According to r2SCANh, trigonal ordered AgIn0.5Ga0.5O2 (space group P-3m1) has a net spin moment of 0.00 Bohr magnetons per atom.